{"compound": "monoclinic Ag8Al3Ga", "space_group": "Cm", "method": "DFT-PBEsol", "mean bond length at the Al site for 12-fold coordination [angstrom]": 2.835, "mean bond length at the Ga site for 12-fold coordination [angstrom]": 2.842}
{"compound": "orthorhombic TiAl3Cu12", "space_group": "Fmm2", "method": "DFT-r2SCAN", "mean bond length at the Al site for 12-fold coordination [angstrom]": 2.580}